compound  space group  method  result
GaNi₂Sc₆  No. 71  r2SCAN  volume 20 Å^3/atom
AlRaSi₅O₂N₇  No. 1  r2SCAN  per-atom electron population of the occupied N(2p) states 4.6; occupied N 2p band centre relative to the VBM -3.40 eV